Simulation summary

According to DFT (LDA), rhombohedral Al<sub>2</sub>NP (R3m) ((10-10) biaxial strain, ε = +1.6%) has a spectral reflectance at 589 nm of 25.08 %, an index of refraction at 589 nm of 2.994, a k (589 nm) of 0.181, an index of refraction at 193 nm of 2.150 and a k (193 nm) of 2.243.

According to DFT-r2SCAN, orthorhombic Sn<sub>2</sub>Co<sub>2</sub>Ni (Pmma) (remark: doubtful) has a spectral reflectance at 589 nm of 45.58 %, an index of refraction at 589 nm of 2.667, a k (589 nm) of 2.482, an index of refraction at 193 nm of 1.738 and a k (193 nm) of 2.320.

According to DFT-PBEsol, tetragonal Al<sub>2</sub>Co<sub>3</sub>Nb (P4/mmm) has a spectral reflectance at 589 nm of 57.04 %, an index of refraction at 589 nm of 3.263, an index of refraction at 193 nm of 1.616 and a k (193 nm) of 2.298.

According to DFT-PBEsol, MnO (P63mc) (on the lattice of CdO) has a spectral reflectance at 589 nm of 12.32 %, an index of refraction at 589 nm of 1.977, a k (589 nm) of 0.396, an index of refraction at 193 nm of 1.421 and a k (193 nm) of 1.747. When unstrained MnO (manganosite, Fm-3m) is measured, the refractive index is 2.19 (green light).